Calculated properties

According to r2SCAN+rVV10, cubic SrMg (100) covered by cubic BaNbO₃ (100) has a W_sep of 2.25 J/m², a minimum interfacial distance of 2.63 Å and a contact potential across the interface of -0.12 eV.
According to r2SCAN+rVV10 with HSE06 band edges, the rhombohedral KHoS₂ (101̄4)/2H delafossite AgAlO₂ (101̄0) interface (remark: 4f levels left out) has a valence band discontinuity ΔEv (positive if higher in KHoS₂) of 0.51 eV and a conduction band discontinuity ΔEc (positive if higher in KHoS₂) of 0.81 eV.
According to a dielectric-dependent hybrid with spin–orbit coupling, the La₀.₅Y₀.₅Al₀.₅In₀.₅O₃/SrHfO₃ heterojunction, (001) orientation, at the in-plane lattice constant of NdScO₃ has a valence band discontinuity ΔEv (positive if higher in La₀.₅Y₀.₅Al₀.₅In₀.₅O₃) of 0.352 eV, a calculated band gap Eg of La₀.₅Y₀.₅Al₀.₅In₀.₅O₃ of 5.969 eV and a calculated band gap Eg of SrHfO₃ of 6.321 eV.
At the r2SCAN+rVV10 level, tetragonal BaSrTi₂O₆ (100) [perovskite (110)] covered by tetragonal MoSi₂ (001) shows a minimum interfacial distance of 1.66 Å and an interface dipole Δ of 0.83 eV.
At the r2SCAN+rVV10 level, SiO₂ (100) [P4₁2₁2] covered by cubic SrZrO₃ (110) shows a minimum interfacial distance of 1.60 Å and an interface dipole Δ of -3.08 eV.
According to r2SCAN+rVV10 with HSE06 band edges, the cubic InP (110)/monoclinic Te₂O₅ (001) interface has a valence band discontinuity ΔEv (positive if higher in InP) of 2.00 eV and a conduction band discontinuity ΔEc (positive if higher in InP) of 0.05 eV.
According to r2SCAN with HSE06 band edges, the Ni₃Ga–6H-SiC (0001̄) interface (remark: this method failed its lab check) has a Schottky barrier Φn of 0.82 eV and a Schottky barrier Φp of 2.09 eV.
According to a dielectric-dependent hybrid with spin–orbit coupling, the β-Ga₂O₃/β-Ga₁.₇₅Al₀.₂₅O₃ heterojunction, (2̄01) orientation, at the in-plane lattice constant of β-Al₀.₂₅In₀.₂₅Ga₁.₅O₃ has a conduction band discontinuity ΔEc (positive if higher in β-Ga1.75Al0.25O3) of 0.169 eV, a calculated band gap Eg of β-Ga₂O₃ of 4.891 eV and a calculated band gap Eg of β-Ga1.75Al0.25O3 of 5.054 eV.
According to r2SCAN+rVV10, rhombohedral Sr₂NI (101̄4) covered by cubic InSb (111)A has a W_sep of 0.71 J/m², a minimum interfacial distance of 2.27 Å and an interface dipole Δ of 1.38 eV.
According to r2SCAN meta-GGA, amorphous Y0.6Ga0.4O0.91N0.39 on 4H-SiC (remark: a learned potential made the glass) has an insulator density of 5.061 g/cm3 and an optical dielectric constant of the insulator of 4.347.
At the r2SCAN+rVV10 with HSE06 band edges level, hexagonal Hf₅Ge₃ (101̄0) on a zircon-type HfSiO₄ (101) substrate (remark: this method failed a lab check: a barrier's change between two metals on one substrate) shows a Schottky barrier Φn of 1.95 eV and a Schottky barrier Φp of 5.34 eV.
At the r2SCAN+rVV10 with HSE06 band edges level, hexagonal Ti (101̄1) on a tetragonal ZnSnAs₂ (110) substrate (remark: this method failed a lab check: a barrier's change between two metals on one substrate) shows a Schottky barrier Φn of 0.15 eV and a Schottky barrier Φp of 0.50 eV.